First-principles data

Calculations on an isolated sheet of Sn3SSe5 with r²SCAN yield an a of 6.595 Å, a lattice parameter b of 11.43 Å, a mean NN distance of 2.659 Å, a vertical distance between the top and bottom atoms of 3.163 Å and an average bond length from S to its 3 closest atoms of 2.599 Å.